The reaction [CH3O3S]* + HfCl4 → Cl* + [CH3O3S]HfCl3* at a full inhibitor layer of methanesulfonic acid (bound by MeSO3H → CH3SO3* + ½ H2; 5.4 per nm²) on bare (111) face of copper (lateral cell area 1.48 nm², under 10 Pa of gas) was studied in transition-state theory on optB88-vdW//r2SCAN+rVV10 (remark: not checked against measurements; the reference layer relaxed to a lower form; with estimated vibrations), where its log10 of the forward rate constant from the adsorbed state (s⁻¹) at 250 °C equals -0.1.
The reaction [C2F3O2]* + HfCp(NMe2)3 → NMe2* + [C2F3O2]Hf(C5H5)(NMe2)2 (HfCp(NMe2)3 = (cyclopentadienyl)tris(dimethylamido)hafnium) at a full inhibitor layer of CF3COOH (bound by CF3COOH + NH2* → C2O2F3* + NH3; 3.4 per nm²) on amorphous Si3N4 with surface densities of 4.3 NH2 and 4.3 NH per nm² (lateral cell area 1.16 nm², under 10 Pa of gas) was studied in transition-state theory on HSE06-D3(BJ)//r2SCAN+rVV10 (remark: not checked against measurements; a higher saddle may lie on the way; its edge-sharing tetrahedra may be unusually reactive; one patch of a glass that a learned potential made; the slab has a lower form; with estimated vibrations), where its log10 of the forward rate constant from the adsorbed state (s⁻¹) at 250 °C equals -19.5.
Within transition-state theory on rev-vdW-DF2//r2SCAN+rVV10, the reaction Hf(NMe2)4 → Hf(NMe2)3* + NMe2* (Hf(NMe2)4 = tetrakis(dimethylamido)hafnium) at a full inhibitor layer of 3-hexyne (bound by hexyne → C6H9* + ½ H2; 3.4 per nm²) on bare (110) face of tungsten (lateral cell area 1.48 nm², under 10 Pa of gas) (remark: not checked against measurements; from a constrained structure, not a true saddle; with estimated vibrations) is found to have a log10 of the forward rate constant from the adsorbed state (s⁻¹) at 250 °C of -27.3.
Within transition-state theory on rev-vdW-DF2//r2SCAN+rVV10, the reaction O-[C6H11]* + Hf(NMe2)4 → O-Hf(NMe2)3* + [C6H11]NMe2 (Hf(NMe2)4 = tetrakis(dimethylamido)hafnium) at a full inhibitor layer of 3-hexyne (bound by hexyne + H* → C6H11*; 2.8 per nm²), less one molecule per cell, on Cu2O(100) slab with 5.6 bridge-bonded OH per nm² (native Cu oxide model) (lateral cell area 1.43 nm², under 10 Pa of gas) (remark: not checked against measurements; an unconfirmed saddle; with estimated vibrations) is found to have a log10 of the forward rate constant from the adsorbed state (s⁻¹) at 250 °C of -7.8.